Formula, Space group, System, Method, Remark, Surface energy σ [J/m²]
Ge3C, P3m1, "(11-20) surface, 9.0 Å film", revPBE+D3(BJ), doubtful: it includes the strain energy of another functional's geometry, 0.7